Calculated properties

Formula	Symmetry	System	Functional	Remark	Result
copper vanadium fluoride CuV2F12	-	2D sheet	TASK	-	max. atomic spin moment ms 0.792 μB
lanthanum yttrium lutetium oxide La2YLuO6	#14	neutral lanthanum-on-yttrium antisite (La(Y)), 40 atoms per supercell, pure elements as reference	DFT (PBEsol)	-	formation energy E_f 1.2 eV
Sn5CdTeSe5	#8	-	HSE06 hybrid DFT	doubtful: it includes the strain energy of another functional's geometry	mixing energy relative to Sn5CdSe6 and Sn5CdTe6 in the C2/m structure 2.318 meV atom⁻¹
V-Ru-Rh-Zn compound VRuRhZn	#216	substitutional titanium impurity at the vanadium site (Ti(V)), substitution level 1/8	DFT-LDA	doubtful: it includes the strain energy of another functional's geometry	substitution energy E_sub -1.1 eV